Compound; Case; Functional; Remark; ΔE_max of the proposed path (covered − clean surface, gas-phase reference) [eV]
the reaction IrCp(CO)2* → Ir(CO)2* + (Cp)* on Ir(111) precovered with 5.6 NH per nm²; 1.61 nm² cell; optB88-vdW//rev-vdW-DF2; "the same calculation in rev-vdW-DF2 missed its lab check on clean surfaces' barriers; the layer has a lower arrangement that the search missed; the barrier may be too high, as the path starts above the reactants' lowest state; counts from the reactant's rearranged layer; the top may be too high, as its layer is in a higher form than the reactant's; the search may have missed a lower arrangement of the layer; no saddle was found on the path; it binds differently on the clean surface"; 3.13